mBEEF run on CsSiH2 in C2 finished: mean electron effective mass = 0.55 m_e
PET-OMat-S (machine-learned potential) run on Pd5Au in No. 123 finished: volume = 15.7 Å³/atom